Computed values

HfFeGa5 (P4/mmm), -3.6% uniaxial strain along [100]
functional: HSE12s
theoretical energy gap: 0.00 eV